Computed values

| crystal | symmetry | case | theory | remark | result |
|---|---|---|---|---|---|
| LiCoF4 | P2_1/c, No. 14 | - | MACE-MPA-0 (machine-learned potential) | not the ground state; without LO-TO splitting | maximum zone-center phonon frequency (no LO-TO splitting) 518 cm⁻¹ |
| LaYGa2O6 | R32, No. 155 | - | GGA-PBE | - | lowest optical phonon frequency at Γ (imaginary shown as negative) -117.2 cm⁻¹ |
| S | P3221 | - | rev-vdW-DF2 | - | conduction-band effective mass 0.58 m_0 |
| TiTaCAl | R3m, No. 160 | lattice fixed to that of TiTaCSi | SCAN | - | electronic density of states near the Fermi level (within about 0.2 eV) 0.339 states/eV per atom; Fermi velocity averaged over the Fermi surface 4.005 10⁵ m/s |